TiHfPb2O6 (I4/m, tetragonal)
functional: DFT (PBE)
remark: doubtful
hole effective mass m_h* harmonically averaged over directions: 0.720 m_0